Computed values

PBEsol gives tungsten at the coincidence-lattice interface between the (111) face of Cu and the (0001) face of Ru (one solute atom per 0.72 nm², matched at 13:12 surface cells, rotated by 16.1°, Ru strained by -2.7% and -2.7%) (remark: the same calculation in r2SCAN missed its lab check; an idealized interface, with no sites tried inside the Ru; the conductor would break within itself first) a free-surface minus interface segregation energy per solute atom (Rice-Wang, negative = embrittling), with the solute on the Cu fracture surface of 1.14 eV.
r2SCAN predicts that interstitial B at the coincidence interface of tetragonal MoSi2(110) with N-terminated wurtzite AlN(000-1) (one solute atom per 0.71 nm², matched at 4:9 surface cells, rotated by 0.1°, AlN strained by -2.8% and -3.1%) (remark: this method missed its lab check; an idealized interface, with no sites tried inside the AlN; the fracture surfaces are metastable; the conductor would break within itself first) has a Rice-Wang change in work of separation per solute atom, solute on the MoSi₂ fracture surface (negative if embrittling) of -0.32 eV and a W_sep(segregated) − W_sep(clean) per unit area, solute on the MoSi₂ fracture surface of -0.07 J/m2.
r2SCAN predicts that Mo at the metal/ceramic-type coincidence boundary joining Cu(111) to the Si-terminated (111) face of 3C-SiC (one solute atom per 0.72 nm², matched at 13:9 surface cells, rotated by 13.9°, SiC strained by -1.4% and -1.4%) (remark: this method missed its lab check; an idealized interface, with no sites tried inside the SiC; the conductor would break within itself first) has a free-surface minus interface segregation energy per solute atom (Rice-Wang, negative = embrittling), with the solute on the Cu fracture surface of 1.10 eV and a work of separation with solute minus that without, per area (solute on the Cu side of the fracture) of 0.24 J/m2.
r2SCAN gives Au segregated at the Σ3 (112)[11̄0] symmetric tilt grain boundary in fcc Cu (one solute atom per 0.63 nm²) (remark: only its sign was checked against measurements) a solute-induced change in the work of separation per solute atom in the Rice-Wang model, lowest-energy site on either fracture surface (negative = embrittling) of -0.43 eV and a change in work of separation per area, solute in the most favourable surface site on either side of the fracture of -0.11 J/m2.
RPBE predicts that B segregated at the Σ5 (210)[001] symmetric tilt grain boundary in bcc W (one solute atom per 0.90 nm²) (remark: only its sign in r2SCAN was checked against measurements; may depend strongly on the coverage; the fracture surfaces are metastable) has a change in ideal work of separation per segregant atom, Rice-Wang thermodynamic model, segregant remaining at its as-fractured site (negative if embrittling) of 0.65 eV.
RPBE predicts that Zn at the Σ3 (111)[1-10] symmetric tilt grain boundary in fcc Ir (one solute atom per 0.77 nm²) (remark: only its sign in r2SCAN was checked against measurements) has a solute-induced change in the work of separation per solute atom in the Rice-Wang model, lowest-energy site on either fracture surface (negative = embrittling) of -0.46 eV.
RPBE predicts that substitution of Si by Mo at the coincidence interface formed by the Si-terminated (111) surface of CoSi₂ and the N-terminated (0001) surface of WC-type TaN (one solute atom per 0.86 nm², matched at 7:12 surface cells, rotated by 10.9°, TaN strained by -2.2% and -2.2%) (remark: the same calculation in r2SCAN missed its lab check; an idealized interface, with no sites tried inside the TaN; a lower structure may exist; the clean interface may be only metastable; the conductor would break within itself first; the fracture surfaces are metastable) has a Rice-Wang change in work of separation per solute atom, solute on the CoSi₂ fracture surface (negative if embrittling) of 0.52 eV.
PBEsol gives Ti at the coincidence interface of Rh(111) with N-terminated wurtzite AlN(000-1) (one solute atom per 0.75 nm², matched at 4:3 surface cells, rotated by 30°, AlN strained by -0.1% and -0.1%) (remark: the same calculation in r2SCAN missed its lab check; an idealized interface, with no sites tried inside the AlN) a free-surface minus interface segregation energy per solute atom (Rice-Wang, negative = embrittling), with the solute on the Rh fracture surface of 0.70 eV.
RPBE predicts that Sn substituting for Si at the coincidence interface of Si-terminated CoSi2(111) with β-Si3N4(0001) (one solute atom per 0.49 nm², matched at 4:1 surface cells, rotated by 0°, Si3N4 strained by -1.2% and -1.2%) (remark: the same calculation in r2SCAN missed its lab check; an idealized interface, with no sites tried inside the Si3N4; depends on the coverage, as the cell is narrow; the fracture surfaces are metastable; includes a transfer of charge that parted faces wouldn't have) has a Rice-Wang change in work of separation per solute atom, solute on the Si₃N₄ fracture surface (negative if embrittling) of -0.97 eV.
RPBE gives substitutional W_Si at the coincidence-site interface of C54-structure TiSi₂(001) with bcc-Ta(110) (one solute atom per 1.18 nm², matched at 6:15 surface cells, rotated by 10.7°, Ta strained by 1.6% and 0.2%, with a the shortest axis and c the longest) (remark: the same calculation in r2SCAN missed its lab check; an idealized interface, with no sites tried inside the Ta; the conductor would break within itself first) a free-surface minus interface segregation energy per solute atom (Rice-Wang, negative = embrittling), with the solute on the Ta fracture surface of 2.02 eV.
r2SCAN+rVV10 predicts that phosphorus at the coincidence interface joining Ir(111) to a graphene bilayer (one solute atom per 0.83 nm², matched at 13:16 surface cells, rotated by 13.9°, graphene strained by -0.5% and -0.5%) (remark: the same calculation in r2SCAN missed its lab check; an idealized interface, with no sites tried inside the graphene) has a Rice-Wang strengthening energy per solute atom (negative if embrittling) with the solute on the graphene fracture surface of 4.46 eV and a change in the ideal work of separation per unit area, solute on the graphene side of the fracture of 0.86 J/m2.
PBEsol predicts that Nb at the (11-23)[1-100] symmetric tilt grain boundary in hcp Ru (one solute atom per 0.83 nm²) (remark: only its sign in r2SCAN was checked against measurements) has a change in ideal work of separation per segregant atom, Rice-Wang thermodynamic model, segregant remaining at its as-fractured site (negative if embrittling) of 0.20 eV.
RPBE gives In segregated at the Σ3 (112)[11̄0] symmetric tilt grain boundary in fcc Rh (one solute atom per 0.71 nm²) (remark: only its sign in r2SCAN was checked against measurements) a change in ideal work of separation per segregant atom, Rice-Wang thermodynamic model, segregant remaining at its as-fractured site (negative if embrittling) of -0.47 eV.
PBEsol predicts that nitrogen at the coincidence-lattice interface between the (111) face of Cu and the (0001) face of Ti (one solute atom per 0.66 nm², matched at 4:3 surface cells, rotated by 30°, Ti strained by -0.6% and -0.6%) (remark: the same calculation in r2SCAN missed its lab check; an idealized interface, with no sites tried inside the Ti; a lower, rearranged form isn't counted; the conductor would break within itself first) has a free-surface minus interface segregation energy per solute atom (Rice-Wang, negative = embrittling), with the solute on the Ti fracture surface of -1.08 eV.
RPBE predicts that Al at the coincidence-site interface formed by Ru(0001) and WC-structure TaN(0001) with N termination (one solute atom per 1.01 nm², matched at 16:13 surface cells, rotated by 13.9°, TaN strained by 2.2% and 2.2%) (remark: the same calculation in r2SCAN missed its lab check; an idealized interface, with no sites tried inside the TaN; the fracture surfaces are metastable) has a free-surface minus interface segregation energy per solute atom (Rice-Wang, negative = embrittling), with the solute on the Ru fracture surface of -0.01 eV.
r2SCAN predicts that Mg at the [11̄0] Σ19 (116) symmetric tilt grain boundary in bcc Mo (one solute atom per 0.61 nm²) (remark: only its sign was checked against measurements) has a change in ideal work of separation per segregant atom, Rice-Wang thermodynamic model, segregant remaining at its as-fractured site (negative if embrittling) of -0.63 eV and a change in ideal work of separation per area, solute remaining where cleavage leaves it of -0.16 J/m2.